Simulation summary

When CoCu2Al8 in C2/m is calculated with DFT-r2SCAN, the mean Bader basin volume (Co) is 30.4 Å³, the mean Bader basin volume (Cu) is 22.2 Å³ and the mean Bader basin volume (Al) is 10.9 Å³.
When YCoCuGe2 in I-4m2 is calculated with DFT-r2SCAN, the mean Bader basin volume (Y) is 15.4 Å³, the mean Bader basin volume (Co) is 14.1 Å³, the mean Bader basin volume (Cu) is 13.9 Å³ and the mean Bader basin volume (Ge) is 19.2 Å³.
We ran r2SCAN+rVV10 on Bi2RhCa in P4/nmm and found that its mean Bader basin volume (Ca) is 14.3 Å³, its mean Bader basin volume (Rh) is 21.6 Å³ and its mean Bader basin volume (Bi) is 32.7 Å³.
When YSr2Se3 in P-3m1 is calculated with r2SCAN+rVV10, the mean Bader basin volume (Sr) is 19.0 Å³, the mean Bader basin volume (Y) is 16.7 Å³ and the mean Bader basin volume (Se) is 37.0 Å³.
When Al2Fe9La in P4/mbm is calculated with DFT-r2SCAN, the mean Bader basin volume (La) is 20.3 Å³, the mean Bader basin volume (Fe) is 14.2 Å³ and the mean Bader basin volume (Al) is 12.3 Å³.
When SnHgAg2Se4 in Pmn2_1 is calculated with r2SCAN+rVV10, the mean Bader basin volume (Ag) is 23.8 Å³, the mean Bader basin volume (Hg) is 26.8 Å³, the mean Bader basin volume (Sn) is 21.7 Å³ and the mean Bader basin volume (Se) is 31.2 Å³.
When Fe4NbZr in F-43m is calculated with DFT-r2SCAN, the mean Bader basin volume (Zr) is 13.6 Å³, the mean Bader basin volume (Nb) is 16.1 Å³ and the mean Bader basin volume (Fe) is 14.0 Å³.
We ran r2SCAN+rVV10 on HgCsAsS3 in P2_1/c and found that its mean Bader basin volume (Cs) is 38.6 Å³, its mean Bader basin volume (Hg) is 24.0 Å³, its mean Bader basin volume (As) is 19.7 Å³ and its mean Bader basin volume (S) is 31.0 Å³.
When C2H18CdN2O12S2 in P-1 is calculated with r2SCAN+rVV10, the mean Bader basin volume (N) is 12.8 Å³, the mean Bader basin volume (H) is 2.8 Å³, the mean Bader basin volume (Cd) is 14.7 Å³, the mean Bader basin volume (C) is 7.9 Å³, the mean Bader basin volume (S) is 3.6 Å³ and the mean Bader basin volume (O) is 16.9 Å³.
We ran DFT-r2SCAN on AlGa2Ca2 in C2/m and found that its mean Bader basin volume (Ca) is 15.4 Å³, its mean Bader basin volume (Ga) is 33.7 Å³ and its mean Bader basin volume (Al) is 18.6 Å³.
When (C6H12N10)Cl2 in P-1 is calculated with r2SCAN+rVV10, the mean Bader basin volume (C) is 7.3 Å³, the mean Bader basin volume (H) is 3.5 Å³, the mean Bader basin volume (N) is 14.2 Å³ and the mean Bader basin volume (Cl) is 34.9 Å³.
We ran DFT-r2SCAN on ordered W0.5Mo0.5Be2 in P-3m1 and found that its mean Bader basin volume (W) is 22.2 Å³, its mean Bader basin volume (Mo) is 17.5 Å³ and its mean Bader basin volume (Be) is 5.6 Å³.
When ZnRu4Zr3 in R-3m is calculated with DFT-r2SCAN, the mean Bader basin volume (Zr) is 12.6 Å³, the mean Bader basin volume (Ru) is 19.9 Å³ and the mean Bader basin volume (Zn) is 12.8 Å³.
When YNaRb2Br6 in P2_1/c is calculated with r2SCAN+rVV10, the mean Bader basin volume (Rb) is 29.1 Å³, the mean Bader basin volume (Na) is 9.3 Å³, the mean Bader basin volume (Y) is 14.6 Å³ and the mean Bader basin volume (Br) is 42.1 Å³.
When Ni3MnLa2As4 in P-4m2 is calculated with DFT-r2SCAN, the mean Bader basin volume (La) is 20.7 Å³, the mean Bader basin volume (Mn) is 12.9 Å³, the mean Bader basin volume (Ni) is 13.6 Å³ and the mean Bader basin volume (As) is 20.5 Å³.
We ran r2SCAN+rVV10 on black elemental phosphorus and found that its mean Bader basin volume (P) is 19.7 Å³.